A S–Te defect pair (S_Si–Te_Si) in Si (charge +1, spin 1/2, about Cs symmetry, nucleus: S with 3 Si at 2.29 to 2.31 Å, part of the defect, 2.31 Å from the atom with the most spin) was studied in PBEsol on HSE06 geometries (remark: probably depends on the cell's size; sensitive to the k-mesh), where its e²Qq/h of ³³S equals 27.8 MHz and its site spin magnetisation (Voronoi-cell integration) equals 0.029 electrons. Mg on C's site next to S on C's site in C [Fd-3m] (charge -1, spin 1/2, about Cs symmetry, nucleus: S with 3 C at 1.71 to 1.84 Å and 1 Mg at 2.12 Å, part of the defect and with the most spin) was studied in DFT-HSE06 (remark: this charge is never the stable one; probably depends on the cell's size; the sign means little, as η is near 1), where its e²Qq/h of ³³S equals -24.7 MHz and its asymmetry parameter η equals 0.95.